| Formula | System | Functional | Remark | Adsorption energy with surface reaction, referenced to the gas-phase molecule (exothermic negative) [eV] |
|---|---|---|---|---|
| N/α-MoO3(010) (bare surface) | coverage 0.77 per nm², reacted: NO (with O from the surface, on Mo) | ωB97M-V//r2SCAN+rVV10 | not checked against measurements; other products may be lower | -2.52 |
| MoO2Cl2 adsorbed on Si(111), with one H on each top Si atom | coverage 0.87 per nm², reacted: split into MoOCl2 (on H and Si) and O (on Si), 1 Mo-O bond opened | HSE06-D3//r2SCAN+rVV10 | not checked against measurements; other products may be lower | -0.95 |
| H2S adsorbed on hydroxylated hexagonal La2O3(0001), with 10.0 OH per nm² | coverage 0.83 per nm², reacted: split into SH (on La) and H (on O), 1 S-H bond opened | ωB97M-V//r2SCAN+rVV10 | not checked against measurements; one of several forms of this termination; the surface is metastable, as it has a lower form; other products may be lower | -1.28 |
| AlMe adsorbed on hydroxylated α-Al2O3(0001), with 15.3 bridging OH per nm² | coverage 0.73 per nm², reacted: AlCH4 (with H from the surface, on O) | ωB97M-V//r2SCAN+rVV10 | not checked against measurements; other products may be lower | -3.78 |
| Mo(110) with adsorbed PH3 and no other surface species or termination layer | coverage 0.89 per nm², reacted: split into P (on Mo) and 3 × H (on Mo), 3 P-H bonds opened | r2SCAN+rVV10 | this method missed its lab check; other products may be lower | -4.94 |
| SiF4 adsorbate on a clean TiO2(101) substrate (anatase phase) | coverage 0.86 per nm², reacted: split into SiF3 (on O and Ti) and F (on Ti), 1 Si-F bond opened | RPBE-D3//r2SCAN+rVV10 | not checked against measurements; other products may be lower | -0.86 |
| trifluoroacetylacetone (enol) adsorbed on α-cristobalite SiO2(101) with 2.4 OSiMe3 and 2.4 OH per nm² | coverage 0.61 per nm², reacted: C6H8O2F3 (with CH3 from the surface, on Si), 1 O-H bond opened and 1 O-H bond formed | ωB97M-V//r2SCAN+rVV10 | not checked against measurements; one of several forms of this termination; other products may be lower | -1.77 |
| HBr adsorbate on a clean GaN(10-10) substrate | coverage 1.01 per nm², reacted: split into Br (on Ga) and H (on N), 1 Br-H bond opened | RPBE-D3//r2SCAN+rVV10 | not checked against measurements; other products may be lower | -3.05 |
| MgCp2 adsorbed on bare θ-TaN(0001), ending in Ta | coverage 1.12 per nm², reacted: split into MgC10H8 (on Ta) and 2 × H (on Ta), 5 Mg-C and 2 C-H bonds opened | rev-vdW-DF2 | the same calculation in r2SCAN+rVV10 missed its lab check; the surface is metastable, as it has a lower form; other products may be lower | -6.21 |
| Rh(111) with adsorbed NF3 and no other surface species or termination layer | coverage 1.01 per nm², reacted: split into N (on Rh) and 3 × F (on Rh), 3 F-N bonds opened | vdW-DF2 | the same calculation in r2SCAN+rVV10 missed its lab check; other products may be lower | -6.51 |
| AlMe2Cl adsorbed on hydroxylated wurtzite ZnO(0001), with 5.6 bridging OH per nm² | coverage 0.92 per nm², reacted: split into AlC2H6 (on O) and Cl (on Zn), 1 Al-Cl bond opened | RPBE-D3//r2SCAN+rVV10 | not checked against measurements; the slab has an unscreened polarization field; counts from the monomer, though the vapour can be largely dimers; other products may be lower | -3.71 |
| SiH3(NMe2) adsorbed on bare monoclinic HfO2(001) | coverage 0.95 per nm², reacted: split into SiC2H8N (on Hf and O) and H (on Hf), 1 Si-H bond opened | rev-vdW-DF2//r2SCAN+rVV10 | not checked against measurements; the surface is metastable, as it has a lower form; other products may be lower | -2.50 |